First-principles data

compound  symmetry  method  theoretical widest gap in the density of states around E$_{F}$ [eV]  theoretical occupied-unoccupied gap [eV]
potassium pentaselenide  C2/m  DSH  1.737  1.737
LaY$_{3}$O$_{6}$  R3  hybrid DFT (HSE06)  5.784  5.784